Simulation summary

DFT (LDA) gives Sr2IrAgC [P4/mmm] a density of states within about 0.2 eV of the Fermi level of 0.361 states/eV per atom.

rVV10 predicts that Nb2SiC [#194] (at the lattice parameters of Nb2GaC) has a density of states within about 0.2 eV of the Fermi level of 0.562 states/eV per atom.

r2SCAN+rVV10 gives TiRh2Ni [P4/mmm] a density of states within about 0.2 eV of the Fermi level of 0.840 states/eV per atom and a mean Fermi velocity of 3.574 10⁵ m/s.

DFT-HSE06 gives TiRhCuGa [#216] a density of states within about 0.2 eV of the Fermi level of 0.606 states/eV per atom, a mean Fermi velocity of 3.890 10⁵ m/s, a shear modulus (Hill average) of 45.04 GPa, a Young's modulus (Hill average) of 124.6 GPa, an elastic constant C11 of 200.4 GPa and an elastic constant C12 of 165.9 GPa.

MS-PBEl predicts that Ti3IrGa5 [#189] has a density of states within about 0.2 eV of the Fermi level of 0.617 states/eV per atom.

HISS predicts that La2RhPd [#38] has a density of states within about 0.2 eV of the Fermi level of 0.549 states/eV per atom and a mean Fermi velocity of 5.131 10⁵ m/s.

DFT-HSE06 predicts that ordered Hf0.5Zr0.5Ni2Al [#187] has a density of states within about 0.2 eV of the Fermi level of 0.508 states/eV per atom.

DFT (LDA) gives MoRu3 [#139] a density of states within about 0.2 eV of the Fermi level of 0.911 states/eV per atom and a mean Fermi velocity of 4.955 10⁵ m/s.

OFR2 predicts that MgSn5 [P-62m] (+1.5% uniaxial strain along [0001]) has a density of states within about 0.2 eV of the Fermi level of 0.501 states/eV per atom.

DFT-r2SCAN gives Cu2HgGeS2Te2 [#42] (+1.6% isotropic strain within the (010) plane) a density of states within about 0.2 eV of the Fermi level of 0.104 states/eV per atom, an energy relative to the unstrained cell of 4.166 meV/atom and a mean in-plane stress, positive in tension of 1.679 GPa.

DFT-HSE06 gives CoInSn4 [P4/mmm] a density of states within about 0.2 eV of the Fermi level of 0.579 states/eV per atom.

r2SCAN+SOC predicts that Ca2AgGa [#225] has a density of states within about 0.2 eV of the Fermi level of 0.611 states/eV per atom and a mean Fermi velocity of 6.492 10⁵ m/s.

DFT (LDA) predicts that GaAlAsBi [#156] (at the lattice parameters of GaAlAsSb) has a density of states within about 0.2 eV of the Fermi level of 0.110 states/eV per atom.

rVV10 predicts that SnTe [R-3m] (on the lattice of PtTe) has a density of states within about 0.2 eV of the Fermi level of 0.189 states/eV per atom and a mean Fermi velocity of 7.103 10⁵ m/s.

OFR2 gives IrSiGe [#31] a density of states within about 0.2 eV of the Fermi level of 0.341 states/eV per atom.

HISS predicts that YV2Ga2 [#139] (external pressure of 15 GPa) has a density of states within about 0.2 eV of the Fermi level of 0.620 states/eV per atom.

PBEsol+SOC gives PtSeTe [#12] a density of states within about 0.2 eV of the Fermi level of 0.403 states/eV per atom.

DFT-r2SCAN predicts that Ti3Te4 [#166] has a density of states within about 0.2 eV of the Fermi level of 0.675 states/eV per atom, a spin polarisation near the Fermi level of 84.83 % and a largest spin moment on one atom of 1.439 μB.

r2SCAN+SOC gives Fe2Rh [Fd-3m] a density of states within about 0.2 eV of the Fermi level of 1.007 states/eV per atom, a largest spin moment on one atom of 2.873 μB and a largest orbital moment on one atom, in size of 0.096 μB.

DFT (LDA) gives NiAs-type PtSn a density of states within about 0.2 eV of the Fermi level of 0.356 states/eV per atom and a mean Fermi velocity of 9.948 10⁵ m/s.

DFT-PBEsol predicts that ordered LaCoSn0.5Si0.5 [#99] (remark: doubtful: it relaxed to a cell whose proportions differ from the given one's by over 8%) has a density of states within about 0.2 eV of the Fermi level of 0.597 states/eV per atom, a spin polarisation near the Fermi level of 22.46 %, a shear modulus (Hill average) of 29.30 GPa, a Young's modulus (Hill average) of 76.84 GPa, an elastic constant C11 of 131.3 GPa and an elastic constant C12 of 44.54 GPa.

WC gives Zr2TiGa [#123] (at the lattice parameters of Zr2TiSn) a density of states within about 0.2 eV of the Fermi level of 1.023 states/eV per atom.

optB88-vdW gives Ni7Ge [#225] (+3.6% isotropic strain within the (001) plane) a density of states within about 0.2 eV of the Fermi level of 1.364 states/eV per atom, a spin polarisation near the Fermi level of -58.49 % and a largest spin moment on one atom of 0.520 μB.

DFT-r2SCAN predicts that TaAu5 [C2/m] (+1.5% biaxial strain in the (001) plane) has a density of states within about 0.2 eV of the Fermi level of 0.435 states/eV per atom, an energy relative to the unstrained cell of 4.006 meV/atom and a mean in-plane stress, positive in tension of 2.401 GPa.

DFT-HSE06 gives WC-type MoP (+2.4% uniaxial strain parallel to [1-100]) a density of states within about 0.2 eV of the Fermi level of 0.307 states/eV per atom, a mean Fermi velocity of 7.513 10⁵ m/s, an energy relative to the unstrained cell of 8.283 meV/atom and a uniaxial stress, positive in tension of 7.746 GPa.

DFT-PBEsol predicts that MoTiSiGe3 [C2] has a density of states within about 0.2 eV of the Fermi level of 0.499 states/eV per atom, a shear modulus (Hill average) of 97.79 GPa, a Young's modulus (Hill average) of 242.5 GPa, a Drude plasma energy (mean over directions) of 3.443 eV, a resistivity times mean free path, ρλ (mean over directions) of 16.52 10⁻¹⁶ Ω m² and a Poisson's ratio (Hill average) of 0.240.

rVV10 gives SnSTe [#186] (+1% uniaxial strain parallel to [1-100]) a density of states within about 0.2 eV of the Fermi level of 0.399 states/eV per atom, an energy relative to the unstrained cell of 0.075 meV/atom and a uniaxial stress, positive in tension of 0.186 GPa.

LDA+SOC gives Ru4Al3Sn [#47] (at the lattice parameters of Ru4Al3Ge) a density of states within about 0.2 eV of the Fermi level of 0.676 states/eV per atom.

DFT-r2SCAN gives Cu5Sn2 [#123] a density of states within about 0.2 eV of the Fermi level of 0.297 states/eV per atom.

OFR2 predicts that Zr3Nb3Ir2 [#155] (at the lattice parameters of Ti3Nb3Ir2) has a density of states within about 0.2 eV of the Fermi level of 0.731 states/eV per atom.

DFT-PBEsol predicts that Sc2Hf3N4 [#164] (remark: doubtful: the average over energy may be far from the value at the Fermi level itself, and can even change the other way) has a density of states within about 0.2 eV of the Fermi level of 0.320 states/eV per atom.

DFT-HSE06 gives cubic TiC (uniaxial ε_[001] = +1.5%, ε_⊥ = 0) a density of states within about 0.2 eV of the Fermi level of 0.096 states/eV per atom, an energy relative to the unstrained cell of 3.620 meV/atom and a uniaxial stress, positive in tension of 7.638 GPa.